First-principles data

compound; method; d(ad–Zn), shortest, most stable site [angstrom]; adsorption height at the most stable site, measured from the clean surface's topmost atom [angstrom]; Bader charge in the most favourable adsorption site [e]; size of the adatom's Hirshfeld spin moment at its lowest-energy binding site [μB]
one adsorbed Ta atom on an Zn(0001) substrate; r2SCAN+rVV10; 2.41; 1.61; 0.53; 0.00